First-principles data

CoNiO$_{2}$ [#166], -3.6% (0001) biaxial strain, out-of-plane dimension fixed
functional: SevenNet-l3i5 (machine-learned potential)
remark: doubtful: it relaxed to a cell whose proportions differ from the given one's by over 8%
energy relative to the unstrained cell: 30.21 meV/atom
mean in-plane stress, positive in tension: -14.24 GPa

Ge2STe [Pm], +0.8% biaxial strain in the (001) plane
functional: PET-OMat-S (machine-learned potential)
energy relative to the unstrained cell: 0.780 meV/atom
mean in-plane stress, positive in tension: 0.562 GPa

NiPtO$_{4}$, two-dimensional (2D) nanosheet, strained +4% along both in-plane axes
functional: GGA-PBEsol
energy relative to the unstrained cell: 40.28 meV/atom
mean in-plane stress, positive in tension: 6.149 N/m

TaNb$_{2}$N$_{3}$ [#155], -2% biaxial strain parallel to (0001)
functional: GGA-PBEsol
energy relative to the unstrained cell: 22.40 meV/atom
mean in-plane stress, positive in tension: -17.11 GPa

NiCo$_{5}$Pd$_{2}$ [#156], -3% biaxial strain parallel to (0001)
functional: EAM (force field)
energy relative to the unstrained cell: 24.09 meV/atom
mean in-plane stress, positive in tension: -11.39 GPa

HgZnTe$_{2}$ [#160], applied [1$\bar{1}$00]–[0001] shear of +4.5%
functional: MACE-MPA-0 (machine-learned potential)
energy relative to the unstrained cell: 3.094 meV/atom
shear stress: 0.661 GPa

InGaSb2 [P3m1], -2.4% biaxial strain in the (10-10) plane
functional: MACE-MPA-0 (machine-learned potential)
energy relative to the unstrained cell: 9.834 meV/atom
mean in-plane stress, positive in tension: -2.022 GPa

alpha-quartz SiO2 [P3221], +3.6% biaxial strain in the (0001) plane
functional: r2SCAN+D4
energy relative to the unstrained cell: 7.184 meV/atom
mean in-plane stress, positive in tension: 2.756 GPa

ZrSnS$_{3}$Se [#156], -2.4% biaxial strain parallel to (0001)
functional: MACE-MPA-0+D3(BJ) (machine-learned potential)
energy relative to the unstrained cell: 14.00 meV/atom
mean in-plane stress, positive in tension: -4.258 GPa

Cs$_{4}$PbCl$_{6}$ [#167], -1.6% biaxial strain parallel to (11$\bar{2}$0)
functional: PET-OMAD-S (machine-learned potential)
energy relative to the unstrained cell: 1.553 meV/atom
mean in-plane stress, positive in tension: -0.430 GPa

tetragonal CsAuCl3 perovskite [I4/mmm], +0.8% uniaxial strain along [001]
functional: GGA-PBEsol
energy relative to the unstrained cell: 0.115 meV/atom
uniaxial stress, positive in tension: 0.253 GPa

Sn$_{4}$Ge$_{7}$Si [#156], -1.6% biaxial strain parallel to (0001)
functional: GFN1-xTB (tight binding)
energy relative to the unstrained cell: 4.593 meV/atom
mean in-plane stress, positive in tension: -1.578 GPa

NiAs-type TiAs, +1.6% biaxial strain parallel to (0001)
functional: PET-MAD-S 1.6 (machine-learned potential)
energy relative to the unstrained cell: 5.862 meV/atom
mean in-plane stress, positive in tension: 3.205 GPa

SnSi$_{5}$C$_{2}$Ge$_{4}$ [#8], +1.6% axial strain in the [100] direction
functional: PET-MAD-S 1.6 (machine-learned potential)
energy relative to the unstrained cell: 1.820 meV/atom
uniaxial stress, positive in tension: 2.041 GPa

HfTaSi$_{2}$O$_{8}$ [#12], -2.25% (100) biaxial strain, out-of-plane dimension fixed
functional: PBE+D3(BJ)
energy relative to the unstrained cell: 15.26 meV/atom
mean in-plane stress, positive in tension: -9.177 GPa

Si$_{2}$GeN$_{4}$ [#11], +1.2% biaxial strain parallel to (100)
functional: PET-OMat-S (machine-learned potential)
energy relative to the unstrained cell: 4.322 meV/atom
mean in-plane stress, positive in tension: 4.982 GPa